Simulation summary

Formula	Symmetry	Functional	Remark	Alloy formation enthalpy from the R-3m parent compounds BaSiO3 and SrSiO3 [meV per atom]
Ba2SrSi3O9	R-3m	optB86b-vdW	doubtful: it includes the strain energy of another functional's geometry	11.15